According to r2SCAN, an O atom (bonded to 1 Ga and 2 Zn; to 1 Ga and 3 Zn without the defect; 3.89 Å from the defect) at an O vacancy (charge 0; the missing O was bonded to 4 Zn; nearest metals Zn at 1.7 Å, Zn at 1.8 Å, Zn at 2.0 Å, Zn at 3.1 Å and Zn at 3.3 Å) in amorphous Ga-Zn oxide (Ga:Zn = 1:2) (remark: not checked against measurements; a learned potential made the glass; with the core hole its sign may differ) has an initial-state O 1s core-level shift (CLS) from the mean O binding energy in the defect-free film of -0.58 eV and an initial-state contribution to the O 1s binding energy shift, referenced to the same atom with no defect present of -0.40 eV. According to r2SCAN, an O atom (bonded to 4 Zn; 3.15 Å from the defect) at an O vacancy holding one H (charge -1; as H on metal; the missing O was bonded to 4 Zn; nearest metals Zn at 1.6 Å, Zn at 1.8 Å, Zn at 2.1 Å, Zn at 2.3 Å and Zn at 3.1 Å) in amorphous GaZnO_x (Ga/Zn = 1/5) (remark: not checked against measurements; a learned potential made the glass; it may ionize in a larger cell; metals trap two of the electrons, and in HSE06 such forms are almost never as stable as charge +1; without the cell's charged background, about 0.2 eV higher per unit of positive charge; with the core hole its sign may differ) has an initial-state O 1s core-level shift (CLS) from the mean O binding energy in the defect-free film of 0.41 eV and an initial-state contribution to the O 1s binding energy shift, referenced to the same atom with no defect present of -0.13 eV.